formula & system & method & remark & result \\
\hline
wurtzite Al$_{0.75}$Sc$_{0.25}$N with Hf on 4.17% of the cation sites and C on 4.17% of the anion sites & zero stress, one Al$_{34}$Sc$_{12}$Hf$_{2}$C$_{2}$N$_{46}$ SQS supercell, best unconstrained minimum-energy path found for switching 48 f.u. & r²SCAN & not checked against measurements & switching barrier 60.7 meV per formula unit \\
polar orthorhombic (Pca21) Hf0.5Zr0.5O2 & (011) film at -2% biaxial strain, one quasi-random Hf16Zr16O64 cell, uniform polarization reversal with the polar and spacer layers swapping roles & GGA-PBEsol & not checked against measurements & switching barrier 49.3 meV per formula unit; spontaneous polarization (half the charge switched along c) 58.0 μC/cm² \\
polar orthorhombic HfO$_{2}$ (space group 29) with cation-site Gd at 12.5% and compensating O vacancies on 3.12% of the O sublattice & Hf$_{28}$Gd$_{4}$O$_{62}$ SQS (one configuration), (111) film strained biaxially by -2%, collective polarization reversal with role reversal of polar and spacer layers & r2SCAN+rVV10 & not checked against measurements; includes an atom's hop to another site & switching barrier 62.8 meV per formula unit; energy of the reversed state relative to the start, with the dopants left in place 51.3 meV per formula unit; spontaneous polarization (half the charge switched along c) 46.2 μC/cm²; spontaneous polarization (normal to the film) 27.5 μC/cm² \\
polar Pca2₁ phase of HfO$_{2}$ with 12.5 cat.% Ce & (111) film biaxially strained by -2%, one Hf$_{28}$Ce$_{4}$O$_{64}$ SQS, P reversal in 32 f.u., lowest path found, path unconstrained & r²SCAN & not checked against measurements; the saddle is unconfirmed & switching barrier 29.1 meV per formula unit \\
polar orthorhombic Hf$_{0.5}$Zr$_{0.5}$O$_{2}$ (space group 29) with cation-site Sr at 3.12% and compensating O vacancies on 1.56% of the O sublattice & Zr$_{16}$Hf$_{15}$SrO$_{63}$ SQS (one configuration), (111) film strained biaxially by 0%, collective polarization reversal with role reversal of polar and spacer layers & r2SCAN+rVV10 & not checked against measurements & switching barrier 58.6 meV per formula unit; energy of the reversed state relative to the start, with the dopants left in place 20.9 meV per formula unit; spontaneous polarization (half the charge switched along c) 49.2 μC/cm²; spontaneous polarization (normal to the film) 28.7 μC/cm² \\
polar orthorhombic HfO$_{2}$ (space group 29) with cation-site Tb at 12.5% and compensating O vacancies on 3.12% of the O sublattice & zero stress, one Hf$_{28}$Tb$_{4}$O$_{62}$ SQS supercell, best unconstrained minimum-energy path found for switching 32 f.u. & r²SCAN & not checked against measurements; its saddle is one of uniform reversal & switching barrier 39.0 meV per formula unit \\
polar Pca2₁ Hf$_{0.5}$Zr$_{0.5}$O$_{2}$ with anion-site N at 3.12% and charge-compensating O vacancies at 1.56% of the O sites & (111) film biaxially strained by 0%, one Hf$_{16}$Zr$_{16}$O$_{61}$N$_{2}$ SQS, P reversal in 32 f.u., lowest path found, path unconstrained & r²SCAN & not checked against measurements & switching barrier 45.6 meV per formula unit \\
polar orthorhombic HfO$_{2}$ (space group 29) with cation-site Ba at 6.25% and compensating O vacancies on 3.12% of the O sublattice & (001) film biaxially strained by 0%, one Hf$_{30}$Ba$_{2}$O$_{62}$ SQS, P reversal in 32 f.u., lowest path found, path unconstrained & GGA-PBEsol & not checked against measurements & switching barrier 26.4 meV per formula unit \\
(Mg, Sn)-codoped w-AlN with Mg on 8.33% and Sn on 8.33% of cation sites & cell relaxed to zero stress, single Al$_{40}$Mg$_{4}$Sn$_{4}$N$_{48}$ SQS, all units switched together via the layered hexagonal phase & r²SCAN & not checked against measurements & switching barrier 226.1 meV per formula unit; energy of the reversed state relative to the start, with the dopants left in place 1.5 meV per formula unit; spontaneous polarization (half the charge switched along c) 129.6 μC/cm² \\
wurtzite AlN with Mg on 8.33% of the cation sites and Zr on 8.33% of the cation sites & (0001) film at +1% biaxial strain, one quasi-random Al40Mg4Zr4N48 cell, lowest unconstrained path found for polarization reversal in 48 formula units & r2SCAN+rVV10 & not checked against measurements & switching barrier 75.4 meV per formula unit \\
HfO$_{2}$ (polar orthorhombic, No. 29) doped with Ba and Nb on 3.12% and 6.25% of the cation sites respectively & σ = 0, one Hf$_{29}$Nb$_{2}$BaO$_{64}$ SQS supercell, coherent polarization reversal with polar/spacer layer exchange & DFT-LDA & not checked against measurements; the band's highest image may be no saddle; another path to the same state is lower & switching barrier 114.1 meV per formula unit \\
In-doped wurtzite GaN with In on 16.7% of cation sites & (0001) film biaxially strained by -1%, one Ga$_{40}$In$_{8}$N$_{48}$ SQS, P reversal in 48 f.u., lowest path found, path unconstrained & r²SCAN & not checked against measurements & switching barrier 116.7 meV per formula unit \\